Simulation summary

[DFT (PBEsol)] Ba2CaS3 (P-3m1, #164), As_{S} (next to 3 Ba and 3 Ca), site fraction 1/12: calculated widest gap near the Fermi level = 0.999 eV, calculated gap between filled and empty levels = 0.000 eV
[CAM-B3LYP] Cd6SSe4Te (Cm, #8), Te_{Se}⁰ (site 1 of 4), 36-site supercell: calculated widest gap near the Fermi level = 3.932 eV, calculated gap between filled and empty levels = 3.932 eV
[rVV10] Hf9SeS17 (R3m, #160): calculated widest gap near the Fermi level = 0.963 eV, calculated gap between filled and empty levels = 0.963 eV
[HSEsol] BaGe2P2 (P42mc, #105), Ca_{Ba} (14-fold site), site fraction 1/8: calculated widest gap near the Fermi level = 1.073 eV, calculated gap between filled and empty levels = 1.073 eV
[r2SCAN meta-GGA] InGa5P5As (Cm, #8), Vac_{P}⁰ (site 1 of 5), 36-site supercell: calculated widest gap near the Fermi level = 0.253 eV, calculated gap between filled and empty levels = 0.000 eV
[DFT (PBEsol)] Hg2Zn2S3Se (Pm, #6), As_{S} (site 2 of 3), site fraction 1/12: calculated widest gap near the Fermi level = 0.212 eV, calculated gap between filled and empty levels = 0.000 eV
[r2SCAN meta-GGA] Zn4STe3 (I-42m, #121): calculated widest gap near the Fermi level = 1.775 eV, calculated gap between filled and empty levels = 1.775 eV
[r2SCAN meta-GGA] Hf3S3Se2Te, Vac_{S}⁰ in a sheet, 36-site supercell (remark: doubtful: the moment doesn't fit the electron count, so bands are partly filled on this k-mesh): calculated widest gap near the Fermi level = 1.098 eV, calculated gap between filled and empty levels = 0.000 eV